Calculations on Mg8SeSTe6 (Pm, No. 6) with PET-MAD-S 1.6 (machine-learned potential) yield an atomic volume of 31.2 Å^3/atom.
With PBEsol+SOC, we obtain for moncheite (PtTe2) (remark: without LO-TO splitting) an ω_max(Γ) of 169 cm^-1.
Calculations on Al7N2P5 (R3m, No. 160) with GFN1-xTB (tight binding) yield an atomic volume of 19.1 Å^3/atom.
With DFT (PBEsol), we obtain for beta-Ta2N a DOS within ~0.4 eV of E_F of 0.368 states/eV per atom.
With hybrid DFT (HSE06), we obtain for Ru2Ge3 (P-4c2) (remark: without LO-TO splitting) an ω_max(Γ) of 337 cm^-1.
Calculations on Ag3Cd (Pm-3m, No. 221) with PET-OMat-S (machine-learned potential) (remark: without LO-TO splitting) yield an ω_max(Γ) of 144 cm^-1.
Calculations on Ba3Al2MoO9 (P-3m1, No. 164) (2 GPa) with DFT (r2SCAN) (remark: without LO-TO splitting) yield an ω_max(Γ) of 756 cm^-1.
With optB88-vdW, we obtain for YGa3N4 (I-42m, No. 121) an E_form of -0.92 eV per atom.
Calculations on Y3Rh2Ag (P4/mmm) (+1.5% biaxial strain in the (001) plane, other dimensions held) with hybrid DFT (HSE06) (remark: doubtful) yield a DOS within ~0.2 eV of E_F of 0.732 states/eV per atom and a strain energy per atom of 6.171 meV atom⁻¹.
Calculations on TaNb4Mo (Cmmm, No. 65) (ε_[100] = -2%, uniaxial) with DFT (r2SCAN) (remark: without LO-TO splitting) yield an ω_max(Γ) of 238 cm^-1.
With DFT-LDA, we obtain for AgBiOSe (P4/nmm) (+3% biaxial strain in the (110) plane) an atomic volume of 19.1 Å^3/atom.
With optB88-vdW, we obtain for Ag2CdSnSe4 (I-42m, No. 121) ((110) biaxial strain, ε = +4.5%) a softest optical mode frequency at q = 0 (negative if unstable) of 28.88 cm^-1.